First-principles data

| Compound | Space group | Functional | Result |
|---|---|---|---|
| BaMnZnAs$_2$ | P4/nmm | r2SCAN+rVV10 | density 5.94 g/cm³; energy above competing phases 15 meV/atom; cohesive energy 3.61 eV/atom |
| AgZrCl$_7$ | C2/m | r2SCAN+rVV10 | density 3.18 g/cm³; energy above competing phases 63 meV/atom; cohesive energy 3.39 eV/atom |
| Ba$_3$Ni$_2$O$_4$(PO$_4$)$_2$ | C2/m | PBE0 | density 4.90 g/cm³ |
| Ge$_3$Mo$_4$S$_{11}$ | P3 | r2SCAN+rVV10 | volume 21.3 Å³/atom |
| PdICl | R-3 | HSE06 hybrid DFT | theoretical band gap 1.72 eV |
| Rh2Be | I4/mmm | r2SCAN meta-GGA | theoretical band gap 0.00 eV |
| FeCoB | P4/mbm | DFT (PBE) | volume 8.9 Å³/atom |
| H$_7$P$_3$O$_5$Cl$_2$ | P1 | r2SCAN+D4 | formation energy -1.04 eV/atom |